Computed values

When the etch step (*O)3Si(OH) + HCl(g) → (*O)3SiCl + H2O(g) (HCl replacing OH) on non-crystalline SiO2 with free OH at an areal density of 1.4 nm⁻² (Si center with Si-O distances of 1.62, 1.64, 1.64 and 1.66 Å before reaction, 1.62 Å bond cleaved, 1.45 nm² simulation cell) is calculated with rev-vdW-DF2//r2SCAN+rVV10 (remark: not checked against measurements; one patch of a glass that a learned potential made; one site of one small amorphous model; the surface is metastable, as it has a lower form), the adsorption energy ΔE_ads of the unreacted species (more negative = more strongly bound) is -0.47 eV.
When the reaction TiCl4 → TiCl3* + Cl* (dissociative adsorption) on clean buckled-dimer Ge(100)-p(2×2) (cell cross-section 1.28 nm² parallel to the surface) is calculated with r2SCAN+rVV10 (remark: not checked against measurements), the E_ads of the unreacted molecule (negative = bound) is -1.15 eV, the energy of reaction, from isolated reactants to product is -1.28 eV and the energy of the product at the best site found, relative to the separated reactants is -1.33 eV.
We ran RPBE//r2SCAN+rVV10 on the etch step (*N)2SiF2 + CHF3(g) → (*N)SiF3 + *N(CHF2) (CHF3 breaking the Si-N back bond; once the site has reacted with 1 HF; the site also has a dative bond to *NH2) on β-phase Si3N4 (0001) surface functionalized with fluorine at 6.0 atoms/nm² and NH at 6.0 groups/nm² (computational cell spanning 1.50 nm² in the surface plane) (remark: not checked against measurements) and found that its adsorption energy ΔE_ads of the unreacted species (more negative = more strongly bound) is 0.12 eV and its ΔE_rxn from isolated reactants to product is 1.63 eV.
When the reaction Si-H* + Ti(OMe)4 → Si-Ti(OMe)3* + MeOH (ligand exchange on a hydrogen-ended surface) on H-terminated Si(100)-(2×1) with one H per dimer atom (calculated in a cell of 1.18 square nanometers) is calculated with HSE06-D3(BJ)//r2SCAN+rVV10 (remark: not checked against measurements), the binding energy of the reactant to the surface (negative if bound) is -0.63 eV, the reaction energy from separated reactants to separated products is 0.33 eV, the reaction energy ΔEr before product desorption, referenced to the separated reactants is -0.22 eV and the ΔE_des (gaseous product) is 0.54 eV.